Task: estimate the HSE06+rVV10 on r²SCAN+rVV10 geometries result for one Cd atom on suspended single-layer 1H-MoTe<sub>2</sub> containing one Mo vacancy (remark: not checked against measurements; a trap on the path costs more to leave; assumes that the spin changes freely).
Answer: barrier to pass through the sheet from where it lands 0.37 eV

Task: estimate the HSE06+rVV10 on r²SCAN+rVV10 geometries result for one Mn atom on free-standing pristine graphene, at 2% biaxial tension (remark: not checked against measurements; assumes that the spin changes freely).
Answer: barrier to pass through the sheet from where it lands 8.31 eV

Task: estimate the HSE06+rVV10 on r²SCAN+rVV10 geometries result for one Cr atom on free-standing single-layer trigonal-prismatic (1H) MoS<sub>2</sub> with one top-face S vacancy, at 4% biaxial tensile strain (remark: not checked against measurements; the top is a crossing of two electronic states; assumes that the spin changes freely).
Answer: barrier to pass through the sheet from where it lands (from above) 3.20 eV and barrier to pass through the sheet from where it lands (from below) 2.51 eV

Q: What does HSE06-D3(BJ) on r²SCAN+rVV10 geometries give for one Br atom on free-standing 1H-MoS<sub>2</sub> monolayer containing one O_S substitution in the upper S sublayer (remark: r2SCAN+rVV10 missed the one such barrier measured; bonds of the sheet break open; new bonds form within the sheet; the atom probably desorbs more easily than it passes; partly strain, at r2SCAN+rVV10's lattice constant)?
A: The barrier to pass through the sheet from where it lands (from above) is 7.80 eV and the barrier to pass through the sheet from where it lands (from below) is 7.95 eV.

Q: What does HSE06+rVV10 on r²SCAN+rVV10 geometries give for one Cs atom on free-standing monolayer 1H-MoS2 with O in place of both S atoms of one column (remark: not checked against measurements)?
A: The barrier to pass through the sheet from where it lands is 11.49 eV.

Q: What does rev-vdW-DF2 on r²SCAN+rVV10 geometries give for free-standing monolayer h-BN with a four-atom hole (one N and its three neighbours) whose 6 rim atoms each carry one H, plus one adsorbed Sc atom (remark: not checked against measurements; a trap on the path costs more to leave)?
A: The barrier to pass through the sheet from where it lands is 0.65 eV.

Task: estimate the r²SCAN+rVV10 result for one V atom on free-standing monolayer 1H-WSe2 with a vacancy of one W and all its six Se neighbours (remark: not checked against measurements; the empty opening is metastable; leaving the opening costs more).
Answer: barrier to pass through the sheet from where it lands 0.98 eV

Q: What does HSE06+rVV10 on r²SCAN+rVV10 geometries give for Zr single atom + V_S(top) in free-standing GaS monolayer (remark: not checked against measurements; may not be converged; a trap on the path costs more to leave; from below, a trap on the path costs more to leave; leaving the opening costs more)?
A: The barrier to pass through the sheet from where it lands (from above) is 1.41 eV and the barrier to pass through the sheet from where it lands (from below) is 0.20 eV.